Computed values

Calculations on Cl on O's site in gamma-BiB3O6 (P21/c) (site 4e at 0.23 0.58 0.94, in the growth that favours it most) with r2SCAN with HSE06 band edges (remark: further charges may be stable) yield a formation energy with Fermi level in mid gap of 1.71 eV.
Calculations on Cs2LiAlP2 (Ibam, no. 72) with HSE06 (remark: The free layer's ionisation energy lies outside the usual range, so it may be wrong) yield a calculated layer band gap of 0.56 eV.